First-principles data

- wurtzite GaN in P63mc, Bi on Ga's site, neutral: PBEsol Bi–N distance to the 3 nearest N neighbors 2.25 Å, Bi–N bond-stretching stiffness for each of the 3 N atoms closest to Bi 9.3 eV/Å², Bi–N distance (4th nearest N atom) 2.33 Å, k_stretch(Bi–N) for the 4th nearest N 6.0 eV/Å²